Simulation summary

Task: estimate the hybrid DFT (HSE06) result for Ba2AcIrO6 (C2/m).
Answer: sizes of the largest moments within atomic spheres (Ir) 0.92 μB and sizes of the largest moments within atomic spheres (O) 0.17 μB